DFT results

We ran r2SCAN+D3(BJ)-ATM on the (100) surface of Cd2Hg2ZnTe5 in I-4m2 (4.5 Å film) and found that its ionization potential (IP) is 5.32 eV.
When Hg_{Ga} (site 1 of 3) in Ga₇Te₁₀ in R32 (substitution level 1/14) is calculated with r2SCAN, the substitution energy E_sub is 0.93 eV.
We ran HISS on the (010) NbVC surface in C2/m (thickness t = 6.0 Å) and found that its density of states within about 0.2 eV of the Fermi energy is 0.460 states/eV per atom.
We ran r2SCAN+rVV10 on the (100) BiTeS₂O surface in P4/nmm (thickness t = 11.8 Å) and found that its surface energy γ is 0.55 J/m2.